Calculated properties

| Compound | Symmetry | System | Method | Remark | Rh site-projected magnetic moment inside the PAW augmentation sphere, defect charge +5 [μ_B] | Rh site-projected magnetic moment inside the PAW augmentation sphere, defect charge +3 [μ_B] | Rh site-projected magnetic moment inside the PAW augmentation sphere, defect charge -1 [μ_B] |
|---|---|---|---|---|---|---|---|
| Ta3N5 | Cmcm, orthorhombic | Rh_Ta, Wyckoff position 8f, coordinated by 6 N at 2.09 Å on average | r²SCAN | the spin is unsure; this charge state isn't settled | 0.45 | 0.50 | 0.60 |